* Ru(C6H6)(chd) adsorbed on Ru(0001) precovered with 7.5 O per nm², 1.59 nm² cell, chd: 1,3-cyclohexadiene: optB88-vdW//rev-vdW-DF2 (remark: the same calculation in rev-vdW-DF2 missed its lab check on clean surfaces) ΔE_ads (negative for stable adsorption) -1.38 eV, E_ads − E_ads(clean surface), positive if weaker 0.27 eV
* AlCl₃ on chlorine-terminated monoclinic HfO₂(1̄11) with terminal and bridging Cl densities of 2.3 and 6.9 per nm², molecular adsorption, coverage 0.76 nm⁻²: RPA+rSE@PBEsol//r2SCAN+rVV10 (remark: not checked against measurements; counts from the monomer, though the vapour can be largely dimers) binding energy to the surface (negative if bound) -0.99 eV
* AlMe2(OiPr) adsorbed on bare Ge(100), with buckled dimers (p(2×2)), coverage 0.78 per nm², intact: RPBE-D3//r2SCAN+rVV10 (remark: the same calculation in r2SCAN+rVV10 missed its lab check; counts from the monomer, though the vapour can be largely dimers) binding energy to the surface (negative if bound) -1.51 eV
* CH2NH adsorbed on Si-terminated ZrSi2(021) (axes c < a < b): r2SCAN+rVV10//rev-vdW-DF2 (remark: the same calculation in rev-vdW-DF2 missed its lab check) ΔE_ads (negative for stable adsorption) -2.15 eV, E_form (ref. CH₄(g), NH₃(g), H₂(g)) 0.54 eV
* Br(ads) on Mo(321): r2SCAN+rVV10//rev-vdW-DF2 (remark: the same calculation in rev-vdW-DF2 missed its lab check) ΔE_ads (negative for stable adsorption) -4.47 eV, formation energy relative to HBr(g) and H₂(g) -2.78 eV
* SiMe3(NMe2) adsorbed on TiN(111), with a full layer of O in the places of the next N, molecular adsorption, coverage 1.08 nm⁻²: rev-vdW-DF2 (remark: not checked against measurements; an idealized termination; a bond of the surface opens) binding energy to the surface (negative if bound) -1.15 eV
* CoCp2 adsorbed on β-Si3N4(0001) with 6.0 F and 6.0 NH per nm², molecular adsorption, coverage 0.67 nm⁻²: r2SCAN+rVV10 (remark: not checked against measurements) binding energy to the surface (negative if bound) -0.53 eV
* AlMe2Cl adsorbed on amorphous SiO2 with 4.1 F per nm², molecular adsorption, coverage 0.69 nm⁻²: RPBE-D3//r2SCAN+rVV10 (remark: not checked against measurements; one small patch, and a learned potential made the glass; counts from the monomer, though the vapour can be largely dimers; the surface is metastable, as it has a lower form; at best metastable, as a reacted form is lower in r2SCAN+rVV10) binding energy to the surface (negative if bound) -0.48 eV
* atomic N adsorbed on a free sheet of graphene, coverage of 0.77 nm⁻²: rev-vdW-DF2//r2SCAN+rVV10 (remark: not checked against measurements) binding energy to the surface (negative if bound) -0.75 eV, ΔE_ads relative to ½ N₂(g) 4.40 eV
* AlMe3 adsorbed on bare Au(111), coverage 0.86 per nm², intact: rev-vdW-DF2 (remark: the same calculation in r2SCAN+rVV10 missed its lab check; the real surface's reconstruction is left out; counts from the monomer, though the vapour can be largely dimers) binding energy to the surface (negative if bound) -0.77 eV
* trisilylamine adsorbed on bare Si(100), with buckled dimers (p(2×2)), coverage 0.85 per nm², intact: ωB97M-V//r2SCAN+rVV10 (remark: the same calculation in r2SCAN+rVV10 missed its lab check; at best metastable, as a reacted form is lower in r2SCAN+rVV10) binding energy to the surface (negative if bound) -1.28 eV
* acetone adsorbed on a free monolayer of MoS2, molecular adsorption, coverage 0.72 nm⁻²: ωB97M-V//r2SCAN+rVV10 (remark: not checked against measurements) binding energy to the surface (negative if bound) -0.41 eV
* IrCp(CO)2 adsorbed on Ir(211): optB88-vdW//rev-vdW-DF2 (remark: the same calculation in rev-vdW-DF2 missed its lab check; a pose with a barely broken bond is lower; some starts fell apart, so it may be short-lived) ΔE_ads (negative for stable adsorption) -4.72 eV, E_form using solid Ir and CH₄, H₂O and H₂ gases as references 5.40 eV
* O₃ on hydroxylated α-Al₂O₃(0001) with 15.3 bridging OH per nm², molecular adsorption, coverage 0.73 nm⁻²: r2SCAN+rVV10 (remark: not checked against measurements; the gap nearly closes, so it's sensitive to the cell and method) binding energy to the surface (negative if bound) -0.46 eV
* Si-terminated MoSi₂(101̄1) slab (hexagonal bulk structure) with SiI₃CH₃ adsorbed: rev-vdW-DF2 (remark: this method missed its lab check) ΔE_ads (negative for stable adsorption) -0.72 eV, formation energy with CH₄(g), SiH₄(g), HI(g) and H₂(g) as reference species -2.67 eV
* CH₃CH₂CH₃ on the (211) surface of rhodium: RPBE//rev-vdW-DF2 (remark: the same calculation in rev-vdW-DF2 missed its lab check) ΔE_ads (negative for stable adsorption) 0.24 eV, formation energy relative to CH₄(g) and H₂(g) 1.84 eV
* Sn(NMe2)4 adsorbed on hydroxylated hexagonal La2O3(0001), with 10.0 OH per nm², molecular adsorption, coverage 0.83 nm⁻²: rev-vdW-DF2//r2SCAN+rVV10 (remark: not checked against measurements; one of several forms of this termination; the surface is metastable, as it has a lower form; a bond of the surface opens) binding energy to the surface (negative if bound) -1.13 eV
* CH₃OH on the (110) surface of tungsten: rev-vdW-DF2 (remark: this method missed its lab check) ΔE_ads (negative for stable adsorption) -0.90 eV, E_form (ref. CH₄(g), H₂O(g), H₂(g)) 0.27 eV
* Sn(NMe2)4 adsorbed on bare NiAl(110), molecular adsorption, coverage 1.08 nm⁻²: r2SCAN+rVV10 (remark: this method missed its lab check; partly dissociated, with a bond stretched by over 18%) binding energy to the surface (negative if bound) -3.33 eV
* SiH₄ adsorbed on hydroxylated wurtzite ZnO(101̄0), with 3.0 terminal OH, 3.0 bridging OH and 3.0 H₂O per nm², molecular adsorption, coverage 0.75 nm⁻²: RPBE-D3//r2SCAN+rVV10 (remark: not checked against measurements) binding energy to the surface (negative if bound) -0.32 eV
* B₂H₆ on bare TiO₂ anatase (101), molecular adsorption, coverage 0.86 nm⁻²: rev-vdW-DF2//r2SCAN+rVV10 (remark: not checked against measurements) binding energy to the surface (negative if bound) -0.37 eV
* SiH4 adsorbed on bare Cu(110), coverage 0.93 per nm², intact: vdW-DF2 (remark: the same calculation in r2SCAN+rVV10 missed its lab check; at best metastable, as a reacted form is lower in r2SCAN+rVV10) binding energy to the surface (negative if bound) -0.20 eV
* Si₂H₆ on H-terminated Si₀.₅Ge₀.₅(100)-(2×1), with one H per dimer atom, molecular adsorption, coverage 0.82 nm⁻²: RPBE-D3//r2SCAN+rVV10 (remark: not checked against measurements; one random arrangement of the alloy) binding energy to the surface (negative if bound) -0.30 eV
* CH₄ on an initially clean (110) surface of InP, molecular adsorption, coverage 0.68 nm⁻²: HSE06-D3//r2SCAN+rVV10 (remark: the same calculation in r2SCAN+rVV10 missed its lab check) binding energy to the surface (negative if bound) -0.25 eV
* BF₃ on clean Co(0001), molecular adsorption, coverage 1.19 nm⁻²: rev-vdW-DF2 (remark: the same calculation in r2SCAN+rVV10 missed its lab check) binding energy to the surface (negative if bound) -0.19 eV
* atomically adsorbed nitrogen on bare β-Ga₂O₃(010), coverage of 0.73 nm⁻²: r2SCAN+rVV10 (remark: not checked against measurements; the surface is metastable, as it has a lower form; a bond of the surface opens) binding energy to the surface (negative if bound) -2.31 eV, ΔE_ads relative to ½ N₂(g) 2.49 eV